Computed values

[r²SCAN with HSE06 band edges] monoclinic Al7BN8 (Cm), Pt_Al, alloy with ordered site occupancy, 4b crystallographic site with 4 adjacent nitrogen atoms, 1.90 Å away on average (remark: a charge may not be stable): q_max (stable charge states) = 3 e
[HSE06 ΔSCF on r²SCAN+rVV10 geometries] α-cristobalite SiO2(101) slab with single (Q3) silanols at a coverage of 4.9 nm⁻², C atom (in CH6AlN2; bonded to 3 H and Al) of the adsorbed product of the step O-AlMe2* + N2H4 → O-AlMe(NHNH2)* + CH4 (earlier: AlMe3 monomer binds at O-H and loses Me as CH4), surface coverage 0.61 nm⁻² (remark: not checked against measurements; the product may have lower forms): C 1s core-level shift (CLS) referenced to C coordinated by 3 H and Al in the free AlMe3 molecule = -0.10 eV
[ωB97M-V//r²SCAN+rVV10] atomic N adsorbed on chlorinated α-Al2O3(0001), with 5.1 terminal Cl and 5.1 bridging OH per nm², coverage of 0.73 nm⁻² (remark: not checked against measurements; at best metastable, as a reacted form is lower in r2SCAN+rVV10): adsorption energy (negative if bound) = -0.04 eV, adsorption energy referenced to half a gas-phase N2 molecule = 4.97 eV
[HSE06 on r²SCAN+rVV10 geometries] wurtzite AlN doped with 8.33% Fe on the cation sites, zero external stress, single Al44Fe4N48 SQS cell, concerted ferroelectric switching via layered hexagonal geometry (remark: not checked against measurements; an electronic state is unsure): polarisation switching barrier = 213.5 meV per formula unit
[G0W0@ωB97X-D3(BJ)//ωB97X-D3(BJ)] gaseous In(SiH3), name: (silyl)indium: negative of the energy of occupied level 1 relative to vacuum, counted from the highest, degenerate levels grouped = 7.5 eV
[RPBE] AsGaIn≡As• centre near the interface of Al2O3 on As-terminated In0.5Ga0.5As(001), 1.4 Å into the In0.5Ga0.5As from interface 2, the lower As-terminated (001) face of In0.5Ga0.5As against Al2O3, total charge 0, reaction: among the atoms of As-H + HCl, a step that breaks As-H, As-H and Ga-As and forms As-As and H-H (remark: one path at one site in one model; a more direct path may be much lower; not checked against measurements): activation energy of the forward reaction = 1.49 eV, barrier height for the reverse reaction = 0.77 eV
[r²SCAN+rVV10] polar Pca2₁ phase of Hf0.75Zr0.25O2 with 12.5 cat.% Ga and compensating vacancies on 3.12% of O sites, zero stress, one Hf21Zr7Ga4O62 SQS supercell, coherent switching, oxygen moving across the cation planes, Pbcm pathway (remark: this method missed its lab check; includes an atom's hop to another site; real films switch at far lower fields): intrinsic coercive field from the maximum slope of the switching path, forward = 18.0 MV/cm, intrinsic switching field from the maximum slope of the energy path, backward = 13.9 MV/cm
[r²SCAN+rVV10] amorphous Si3N4 with 4.3 NH2 and 4.3 NH per nm², etch step (*N)SiF3 + HF(g) → *NH + SiF4(g) (HF breaking the last Si-N back bond; once the site has reacted with 2 HF), at the Si that starts bonded to F at 1.57, F at 1.58, F at 1.59 and N at 1.68 Å, whose 1.68 Å bond breaks, 1.16 nm² cell (remark: not checked against measurements; its edge-sharing tetrahedra may be unusually reactive; one patch of a glass that a learned potential made; one site of one small amorphous model; the reference surface relaxed to a lower form; the surface is metastable, as it has a lower form): overall reaction energy (isolated reactants to isolated products) = -0.77 eV, energy of the adsorbed products relative to the separated reactants = -1.18 eV, E_des of the gaseous product = 0.41 eV
[DFT (r2SCAN)] C_i point defect near the interface of a-Al2O3 on a-InGaZn4O7, 5.7 Å into the amorphous InGaZn4O7 from interface 2, bonded to 3 O at charge +4, bonded to 1 In + 2 O at charge +2 (remark: one site in one model; one charge is only metastable; the glass itself may hold the carrier; includes a wider rearrangement of the stack; not converged with the cell's size; an unsure charge correction; its depth differs with its charge; the same calculation in HSE06 missed its lab check): trap energy E_T − E_V for the +4/+2 transition, with respect to the a-InGaZn4O7 valence band = 1.75 eV
[RPBE//rev-vdW-DF2] the reaction Co(Me-amd)2* → Co(Me-amd)* + Me-amd* on Co/Si-terminated CoSi(100) precovered with 14.1 Si per nm², 1.56 nm² cell, Me-amd: N,N'-dimethylacetamidinate (remark: the barrier may be far too high, as the path may not begin at the reactant's lowest pose; the surface itself rearranges; the saddle is mainly another motion than the bond's breaking; DFT didn't follow the whole path): E_TS − E(gas-phase reactant) = -0.16 eV
[DFT (r2SCAN)] cubic OsAl (Pm-3m), freestanding nanowire (growth direction [111], diameter 0.96 nm), 28 atoms per unit cell, composition Al14Os14 (remark: magnetic here, unlike the bulk, perhaps spuriously; functionals differ widely on its moments): electronic density of states at the Fermi energy, N(E_F) = 0.673 states/(eV atom)
[r²SCAN+rVV10] zinc blende AlN with Ca on 16.7% of the cation sites and Ge on 16.7% of the cation sites, stress-free, one quasi-random Al32Ca8Ge8N48 cell (remark: not checked against measurements): energy relative to the wurtzite-type (B4) structure = 53.5 meV per formula unit
[r²SCAN molecular dynamics] disilicon dinitride oxide, knocked-on nitrogen atom, sinoite structure with c < b < a, coordination 3 Si, 200-atom supercell at 0 K, recoil ≈3° away from [010], 26° from the nearest bond vector, path missing the N atom 2.8 Å ahead by 0.6 Å: maximum kinetic energy of any atom other than the PKA at a recoil energy of 11.9 eV = 3.5 eV, maximum kinetic energy of any atom other than the PKA at a recoil energy of 14.3 eV = 4.2 eV, maximum kinetic energy of any atom other than the PKA at a recoil energy of 17.2 eV = 5.1 eV, maximum kinetic energy of any atom other than the PKA at a recoil energy of 20.6 eV = 6.1 eV, maximum kinetic energy of any atom other than the PKA at a recoil energy of 24.8 eV = 7.4 eV, maximum kinetic energy of any atom other than the PKA at a recoil energy of 27.1 eV = 8.0 eV
[PBE0-D3(BJ)/SMD//B3LYP-D4 with no outer waters] aqueous conversion of [Ce(C10H13N2O8)(H2O)2] (distorted dodecahedral, doublet, ligand bound by 2 amine N and 4 carboxyl O, protonated at carboxyl O) to [Ce(C10H13N2O8)(H2O)] (pentagonal bipyramidal, doublet, ligand bound by 2 amine N and 4 carboxyl O, protonated at carboxyl O), balanced by liquid water; ligand, in any protonation state: ethylenediaminetetraacetate (remark: not checked against measurements): standard ΔG at 25 °C = 1.8 kJ mol⁻¹
[DD-PBE0 on HSE06 geometries] ordered Hf0.5Zr0.5O2 (Pc), (N_O–Y_Hf) defect complex, polar orthorhombic phase, Hf and Zr in alternate (001) planes, charge +3, spin 1/2, on the O site with 2 Hf and 1 Zr at a mean 2.11 Å, about C1 symmetry, nucleus: O with 1 N at 1.35 Å, 1 Hf at 2.23 Å, 1 Zr at 2.34 Å and 1 Y at 2.45 Å, 1.35 Å from the atom with the most spin: isotropic hyperfine interaction with the oxygen-17 nucleus = -16.1 MHz, anisotropic ¹⁷O hyperfine coupling constant b (A∥ = a + 2b) = -24.0 MHz, ¹⁷O quadrupolar coupling constant C_Q = -12.2 MHz, Voronoi atomic spin population ρ = 0.130 electrons
[HSE06 on r²SCAN geometries] amorphous In-Ga-Zn oxide (In:Ga:Zn = 5:1:6), O atom (bonded to 1 In and 3 Zn; to 1 In and 2 Zn without the defect; 2.71 Å from the defect) at interstitial H (charge -1; as a hydroxyl; nearest metals Zn at 2.3 Å, Zn at 2.4 Å, Zn at 2.5 Å, In at 2.5 Å and Zn at 2.8 Å) (remark: such values missed their lab check; a learned potential made the glass; it may ionize in a larger cell; metals trap two of the electrons, and in HSE06 such forms are almost never as stable as charge +1): oxygen-17 quadrupolar coupling C_Q = -2.59 MHz
[DFT (r2SCAN)] amorphous multicomponent oxide with In, Ga and Zn cations in a mole ratio of 3:2:1, In atom (with a share of the trapped electrons; neighbours O at 2.13, 2.19, 2.21, 2.28 and 2.41 Å; nearest metal Ga at 2.63 Å; 1.92 Å from the defect) at an O vacancy (charge 0; the missing O was bonded to 1 In and 2 Ga; nearest metals Ga at 1.5 Å, In at 1.9 Å, Ga at 2.2 Å, Ga at 3.4 Å and Ga at 3.5 Å) (remark: a learned potential made the glass): additional s electron count in the atom's sphere compared with its defect-free value = 0.07
[r²SCAN+rVV10] rock-salt lead monoselenide, Al_i: aluminum Bader net charge at a total defect charge of +3 = 2.21 e
[DFT (PBEsol)] a-InGaZnO4 terminated by OH at an areal density of 6.9 nm⁻², band of the Si-O stretch of O bonded to Ga and Si (mixed with the Ga-O stretch of O bonded to Ga and Si; one mode per cell) at the reacting site before the step O-H* + O-SiH2(NHtBu)* → (O)2SiH2* + tBuNH2 (earlier: SiH2(NHtBu)2 binds at O-H and loses NHtBu as tBuNH2), simulation cell of 1.2 nm² (remark: such values missed their lab check in r2SCAN+rVV10; one small patch, and a learned potential made the glass): harmonic frequency = 957 1/cm
[r²SCAN with semicore states] amorphous In-Ga-O with In:Ga = 2:1, In atom (bonded to 4 O at 2.04 to 2.08 Å), defect-free quenched configuration #7 (remark: such values missed their lab check, which had only other elements; a learned potential made the glass): ¹¹⁵In NMR quadrupolar coupling parameter C_Q = -163 MHz
[LAK on r²SCAN geometries] amorphous Ga-Zn-O with Ga:Zn = 2:1, Ga atom (bonded to 4 O; 3.88 Å from the defect) at interstitial H (charge -1; as H on metal; nearest metals Ga at 1.6 Å, Zn at 1.9 Å, Ga at 3.0 Å, Ga at 3.3 Å and Ga at 3.6 Å) (remark: such values missed their lab check; a learned potential made the glass; usually not the lowest form at this charge; includes a lasting rearrangement of the glass): ⁷¹Ga quadrupole coupling constant (C_Q) = 17.0 MHz
[optB88-vdW on rev-vdW-DF2 geometries] bare Rh(111), ordered monolayer of the alcohol C8H18O (R-OH → RO* + ½ H2, R = octyl), 4.02 molecules per nm², 1 per cell (remark: not checked against measurements): reaction energy per molecule relative to the uncoated surface and gas-phase molecules (negative = favorable) = -1.25 eV
[PBEsol ΔSCF on r²SCAN+rVV10 geometries] GaN(10-10) with coadsorbed NH2 and H, one on each first-layer Ga and N atom, respectively, C atom (in C2H3O2, which has no bond to the surface; bonded to 2 O and C) of reacted acetic acid (split into C2H3O2 (with no bond to the surface) and H (on N)), surface coverage 1.01 nm⁻² (remark: its lab check passed, but had no case like this; other products may be lower): C 1s core ionization energy (relative to the vacuum level of the surface with no adsorbate, calibrated using one experimental peak) = 291.95 eV
[PBEsol on HSE06 geometries] ferroelectric orthorhombic hafnium(IV) oxide, (F_O–Mg_Hf) defect complex, charge 0, spin 1/2, on the O site with 3 Hf at a mean 2.10 Å, about C1 symmetry, nucleus: F with 2 Hf at 2.10 to 2.22 Å and 1 Mg at 2.33 Å, part of the defect, 3.06 Å from the atom with the most spin (remark: this charge is never the stable one; the electron may be partly the host's own): Voronoi atomic spin population ρ = 0.001 electrons